DFT results

Formula & Symmetry & Case & Method & Result \\
\hline
Ti2Nb3Ru5 & P4/mmm & +4.5% shear strain between [001] and [110] & HSE06 hybrid DFT & electronic DOS in a window of about ±0.2 eV centered on the Fermi energy 0.659 states/eV per atom; strain energy 7.770 meV atom⁻¹; τ 3.813 GPa \\
BaY2S2 & I4/mmm & - & GGA-PBEsol & electronic DOS in a window of about ±0.2 eV centered on the Fermi energy 0.837 states/eV per atom \\
Pt$_7$Ge & Fm-3m, No. 225 & +2% [110] uniaxial strain & AM05 & electronic DOS in a window of about ±0.2 eV centered on the Fermi energy 1.105 states/eV per atom \\
V$_4$W & R-3m, No. 166 & - & TM & electronic DOS in a window of about ±0.2 eV centered on the Fermi energy 1.434 states/eV per atom \\